[r2SCAN+rVV10] hexagonal sodium strontium gallium phosphide Na3Sr3GaP4 in P6_3mc, hexagonal: root-mean-square displacement of Na along one axis at 298 K = 0.154 Å, root-mean-square displacement of Sr along one axis at 298 K = 0.103 Å, root-mean-square displacement of Ga along one axis at 298 K = 0.091 Å, root-mean-square displacement of P along one axis at 298 K = 0.098 Å